Computed values

| Crystal | Functional | Remark | Result |
|---|---|---|---|
| single Co adatom on the Mo_0.75Pd_0.25 top layer of Mo(110) | r²SCAN+rVV10 | functionals disagree on its spin; the added element's arrangement is assumed | shortest interatomic distance to Mo at the equilibrium adsorption site (lowest in energy) 2.39 Å; adatom z coordinate at its ground-state site, with the clean surface's topmost atom at z = 0 1.55 Å; Bader charge at the most stable site -0.11 e; magnitude of the adatom's Hirshfeld magnetic moment (spin only) at the lowest-energy site 1.99 μ_B |
| single O adatom on 1L-MoSe2 | r²SCAN+rVV10 | - | shortest interatomic distance to Mo at the equilibrium adsorption site (lowest in energy) 1.98 Å; adatom z coordinate at its ground-state site, with the clean surface's topmost atom at z = 0 -1.66 Å; Bader charge at the most stable site -1.13 e; magnitude of the adatom's Hirshfeld magnetic moment (spin only) at the lowest-energy site 0.00 μ_B |
| single H adatom on 1L-MoTe2 | r²SCAN+rVV10 | - | nearest Mo neighbor distance in the transition-state geometry of the most favorable hop 1.83 Å; saddle-point height over the outermost atom of the clean surface, lowest-energy hopping path -0.36 Å; Bader charge at the saddle point of the lowest-barrier hop -0.26 e; abs(μ_spin) on the adatom (Hirshfeld, easiest-hop saddle) 0.02 μ_B |